1. zincblende SZn, interstitial Ni atom (Ni_i), most stable configuration on the diffusion path: DFT-r2SCAN (remark: not checked against measurements) defect relaxation volume for q = 0 7.0 Å3
2. wurtzite GaN in P63mc, In-vacancy pair (InGa–VN), lowest-energy configuration for each charge state: DFT-HSE06 (remark: not checked against measurements) defect relaxation volume for q = 0 4.4 Å3, rate of change of formation energy with (001) in-plane biaxial tensile strain at charge 0 -4 meV/%, lowest slope of formation energy vs. tensile strain among defect orientations, uniaxial stress along [100], charge 0 -8 meV/%, dE_f/dε for uniaxial stress ∥ [100] (ε > 0 in tension, q = 0, max. over orientations) 12 meV/%
3. monoclinic HfO2 in P21/c, N-S pair (NO–SO), lowest-energy configuration for each charge state: DD-r2SCAN (remark: not checked against measurements) V_rel (q = +1, EF = VBM) 6.3 Å3, ΔV_rel (q = +1, EF = EC) 7.6 Å3, change in formation energy per unit tensile biaxial strain in the (001) plane for charge state +1 with the Fermi level at the valence band maximum -254 meV/%, formation energy change per unit tensile strain under [100] uniaxial stress, q = +1, EF at the valence band maximum -32 meV/%
4. 3C-GaP, Ga-site Cr (CrGa), lowest-energy configuration for each charge state: DD-r2SCAN (remark: not checked against measurements) defect relaxation volume for q = 0 0.7 Å3, min. slope of formation energy vs. (001) biaxial tensile strain across orientational variants of the defect, charge 0 -43 meV/%, upper bound over defect orientations of the formation energy change per unit tensile biaxial strain in the (001) plane, defect charge 0 14 meV/%, lowest slope of formation energy vs. tensile strain among defect orientations, uniaxial stress along [110], charge 0 -57 meV/%, dE_f/dε for uniaxial stress ∥ [110] (ε > 0 in tension, q = 0, max. over orientations) 15 meV/%
5. theta-Al2O3 in C2/m, F on O's site next to Ga on Al's site, in its lowest form at each charge: DFT-HSE06 (remark: the pair may not be bound; not checked against measurements) V_rel (q = +1, EF = VBM) 3.8 Å3, ΔV_rel (q = +1, EF = EC) 11.1 Å3, change in formation energy per unit tensile biaxial strain in the (001) plane for charge state +1 with the Fermi level at the valence band maximum -71 meV/%, formation energy change per unit tensile strain under [100] uniaxial stress, q = +1, EF at the valence band maximum -10 meV/%
6. bixbyite O3Sc2, Al-F pair (AlSc–FO), lowest-energy configuration for each charge state: DFT-HSE06 (remark: not checked against measurements) V_rel (q = -1, EF = VBM) -2.5 Å3, ΔV_rel (q = -1, EF = EC) -3.8 Å3, minimum dE_f/dε over defect orientations for biaxial tensile strain in the (001) plane, q = -1, EF at the VBM 12 meV/%, biaxial strain coefficient of the defect formation energy ((001) plane, tensile positive), highest value over all orientations, charge state -1, Fermi energy at the valence-band edge 46 meV/%, rate of change of the formation energy with uniaxial-stress tensile strain along [110], q = -1, Fermi energy at the valence band edge, lowest value over orientations -14 meV/%, max ∂E_form/∂ε for [110] uniaxial stress, tension positive, maximum taken over orientations, charge state q = -1, εF = VBM 46 meV/%
7. quartz-type GeO2, interstitial Ag atom (Ag_i), most stable configuration on the diffusion path: DFT-PBEsol (remark: not checked against measurements) V_rel (q = +1, EF = VBM) 17.6 Å3, ΔV_rel (q = +1, EF = EC) 22.6 Å3
8. zincblende AsGa, interstitial Ta atom (Ta_i), lowest-energy configuration for each charge state: DFT-r2SCAN V_rel (q = +2, EF = VBM) 17.7 Å3, ΔV_rel (q = +2, EF = EC) 53.1 Å3, change in formation energy per unit tensile biaxial strain in the (001) plane for charge state +2 with the Fermi level at the valence band maximum -92 meV/%, formation energy change per unit tensile strain under [110] uniaxial stress, q = +2, EF at the valence band maximum -45 meV/%
9. Mo3Si in Pm-3n, S at a vacancy trap on the Mo sublattice, sulfur with 6 Mo and 3 Si in its coordination shell: DFT-r2SCAN (remark: rough, from a coarse k-mesh) relaxation volume 0.6 Å3
10. diamond cubic Si in Fd-3m, S on Si's site next to Zn on Si's site, in its lowest form at each charge: DD-r2SCAN defect relaxation volume for q = 0 0.4 Å3, rate of change of formation energy with (001) in-plane biaxial tensile strain at charge 0 -3 meV/%, dE_f/dε (uniaxial stress ∥ [110], tensile ε > 0, q = 0) -1 meV/%
11. ZnTe in F-43m, Cl on Te's site, in its lowest form at each charge: DFT-HSE06 (remark: not checked against measurements) V_rel (q = +1, EF = VBM) 3.5 Å3, ΔV_rel (q = +1, EF = EC) 21.0 Å3, change in formation energy per unit tensile biaxial strain in the (001) plane for charge state +1 with the Fermi level at the valence band maximum -10 meV/%, rate of change of the formation energy with uniaxial-stress tensile strain along [110], q = +1, Fermi energy at the valence band edge, lowest value over orientations -15 meV/%, max ∂E_form/∂ε for [110] uniaxial stress, tension positive, maximum taken over orientations, charge state q = +1, εF = VBM 6 meV/%
12. Ta in Im-3m, S bound to a monovacancy, S coordinated by 5 Ta: DFT-r2SCAN (remark: rough, from a coarse k-mesh) relaxation volume -0.9 Å3
13. monoclinic O2Zr, N-Sc pair (NO–ScZr), lowest-energy configuration for each charge state: DD-r2SCAN (remark: the spin is unsure; not checked against measurements) V_rel (q = +2, EF = VBM) 0.3 Å3, ΔV_rel (q = +2, EF = EC) 0.9 Å3, change in formation energy per unit tensile biaxial strain in the (001) plane for charge state +2 with the Fermi level at the valence band maximum 8 meV/%, formation energy change per unit tensile strain under [100] uniaxial stress, q = +2, EF at the valence band maximum -12 meV/%
14. α-quartz SiO2 in P3221, Al on Si's site next to N on O's site, in its lowest form at each charge: DFT-HSE06 (remark: not checked against measurements) defect relaxation volume for q = 0 16.6 Å3
15. bromellite (BeO), interstitial Pt atom (Pt_i), most stable configuration on the diffusion path: DFT-PBEsol (remark: a rival form or path lies close; not checked against measurements) defect relaxation volume for q = 0 25.1 Å3
16. cubic AlAs, Te-vacancy pair (TeAs–VAl), lowest-energy configuration for each charge state: DFT-r2SCAN (remark: not checked against measurements) V_rel (q = -1, EF = VBM) -0.3 Å3, ΔV_rel (q = -1, EF = EC) 2.9 Å3, minimum dE_f/dε over defect orientations for biaxial tensile strain in the (001) plane, q = -1, EF at the VBM -12 meV/%, biaxial strain coefficient of the defect formation energy ((001) plane, tensile positive), highest value over all orientations, charge state -1, Fermi energy at the valence-band edge 8 meV/%, rate of change of the formation energy with uniaxial-stress tensile strain along [110], q = -1, Fermi energy at the valence band edge, lowest value over orientations -27 meV/%, max ∂E_form/∂ε for [110] uniaxial stress, tension positive, maximum taken over orientations, charge state q = -1, εF = VBM 18 meV/%